formula; space group; system; theory; remark; energy of adsorption per hydrogen atom from 1/2 H2, negative when bound, neglecting zero-point vibrations [eV]
osmium (Os); P63/mmc, No. 194; unsupported (0001) film with a thickness of 0.65 nm, made, slab of 3 atomic layers, ordered H adlayer (7.7 atoms/nm²) on the top surface; RPBE on rescaled r2SCAN geometries; not checked against measurements; -0.28